Simulation summary

At the r2SCAN meta-GGA level, BaCuKSe4Sn (I222, #23) shows a ρ of 5.18 g/cm^3, an energy relative to the most stable decomposition products of 76 meV atom⁻¹ and an atomization energy per atom of 3.58 eV atom⁻¹. According to r2SCAN meta-GGA, Ta5Zn (Cmmm, #65) has a ρ of 15.31 g/cm^3, an energy relative to the most stable decomposition products of 37 meV atom⁻¹, an atomization energy per atom of 6.89 eV atom⁻¹ and a density of states at the Fermi energy of 0.70 per eV per atom.